1. a-GaZnO (Ga:Zn = 1:2), Zn atom (bonded to 3 O; to 4 O without the defect; 3.34 Å from the defect) at an O vacancy holding two H (charge +2; as one H on metal and a hydroxyl; the missing O was bonded to 2 Ga and 1 Zn; nearest metals Ga at 1.9 Å, Ga at 1.9 Å, Ga at 2.9 Å, Zn at 3.0 Å and Zn at 3.3 Å): HSE06 on r2SCAN geometries (remark: such values missed their lab check; a learned potential made the glass) quadrupole coupling C_Q of ⁶⁷Zn 52.1 MHz
2. a-InZnO (In:Zn = 1:2), Zn atom (bonded to 4 O; 3.92 Å from the defect) at interstitial H (charge +1; as a hydroxyl; nearest metals In at 2.5 Å, In at 2.5 Å, In at 2.6 Å, In at 2.7 Å and In at 3.5 Å): HSE06 on r2SCAN geometries (remark: such values missed their lab check; a learned potential made the glass; includes a lasting rearrangement of the glass) quadrupole coupling C_Q of ⁶⁷Zn -25.8 MHz
3. a-GaZnO (Ga:Zn = 1:5), Zn atom (bonded to 4 O; 2.48 Å from the defect) at interstitial H (charge +1; as a hydroxyl; nearest metals Zn at 2.4 Å, Zn at 2.4 Å, Zn at 2.5 Å, Zn at 2.5 Å and Zn at 2.7 Å): r2SCAN (remark: such values missed their lab check; a learned potential made the glass) quadrupole coupling C_Q of ⁶⁷Zn 19.7 MHz, field-gradient asymmetry η 0.87
4. a-InZnO (In:Zn = 1:5), Zn atom (bonded to 5 O at 1.95 to 2.23 Å), undefected host, quenched structure no. 4: HSE06 on r2SCAN geometries (remark: such values missed their lab check; a learned potential made the glass) quadrupole coupling C_Q of ⁶⁷Zn 6.4 MHz
5. a-GaZnO (Ga:Zn = 1:1), Zn atom (bonded to 4 O at 1.97 to 2.20 Å), undefected host, quenched structure no. 7: HSE06 on r2SCAN geometries (remark: such values missed their lab check; a learned potential made the glass) quadrupole coupling C_Q of ⁶⁷Zn 36.3 MHz
6. amorphous In-Ga-Zn-O (In:Ga:Zn = 2:1:3), Zn atom (neighbours O at 1.91, 1.95, 2.12, 2.24 and 2.31 Å; nearest metal Zn at 2.67 Å; 3.49 Å from the defect) at an O vacancy (charge +2; the missing O was bonded to 3 In and 1 Zn; nearest metals In at 2.3 Å, In at 2.3 Å, In at 2.4 Å, Zn at 2.8 Å and Zn at 3.3 Å): LAK on r2SCAN geometries (remark: such values missed their lab check; a learned potential made the glass) quadrupole coupling C_Q of ⁶⁷Zn -16.2 MHz, field-gradient asymmetry η 0.58
7. a-InZnO (In:Zn = 1:3), Zn atom (bonded to 4 O at 1.89 to 2.08 Å) (the higher in coupling of 2 such), undefected host, quenched structure no. 6: r2SCAN (remark: such values missed their lab check; a learned potential made the glass; the sign means little, as η is near 1) quadrupole coupling C_Q of ⁶⁷Zn -18.2 MHz, field-gradient asymmetry η 0.93
8. amorphous In-Ga-Zn-O (In:Ga:Zn = 1:3:6), Zn atom (bonded to 4 O; 3.16 Å from the defect) at an O vacancy with one H 2.5 Å away (charge -1; as H on metal; the missing O was bonded to 1 Ga and 2 Zn; the metals nearest to the vacant site are Zn at 1.3 Å, Ga at 1.7 Å, Ga at 2.8 Å, Zn at 2.9 Å and Zn at 3.4 Å): LAK on r2SCAN geometries (remark: such values missed their lab check; a learned potential made the glass; metals trap two of the electrons, and in HSE06 such forms are almost never as stable as charge +1) quadrupole coupling C_Q of ⁶⁷Zn -19.7 MHz
9. amorphous In-Ga-Zn-O (In:Ga:Zn = 1:1:4), Zn atom (bonded to 4 O; 3.80 Å from the defect) at an O vacancy with one H 3.8 Å away (charge -1; as H on metal; the missing O was bonded to 1 In, 1 Ga and 2 Zn; the metals nearest to the vacant site are Zn at 1.6 Å, In at 1.6 Å, Zn at 2.1 Å, Zn at 2.4 Å and Ga at 2.9 Å): r2SCAN (remark: such values missed their lab check; a learned potential made the glass; it may ionize in a larger cell; metals trap two of the electrons, and in HSE06 such forms are almost never as stable as charge +1) quadrupole coupling C_Q of ⁶⁷Zn 19.1 MHz, field-gradient asymmetry η 0.88